Formula & Symmetry & Functional & Result \\
\hline
tetragonal AlIrTcTa & P4/nmm, no. 129 & PBEsol+DMFT & largest persistent d-electron local moment in the paramagnet 0.056 μB; maximum equal-time d-shell moment 1.601 μB; quasi-particle mass in units of the bare band mass 1.033 \\
tetragonal In3AuSr & I4mm, no. 107 & SevenNet-0 (machine-learned potential) & heat of formation -0.45 eV/atom \\